{"compound": "Ru2IrNi", "space_group": "P2/m", "system": "at 10 GPa", "method": "DFT-PBEsol", "volume per atom [Å³/atom]": 12.6}
{"compound": "Ca3PbF8", "space_group": "Cmmm", "method": "PET-MAD-S 1.6 (machine-learned potential)", "volume per atom [Å³/atom]": 14.5}
{"compound": "Cs3GaCl6", "space_group": "Fm-3m", "method": "MACE-MPA-0 (machine-learned potential)", "volume per atom [Å³/atom]": 36.6}
{"compound": "Ni3O4 spinel", "system": "+1% (001) biaxial strain", "method": "DFT-PBEsol", "volume per atom [Å³/atom]": 9.2}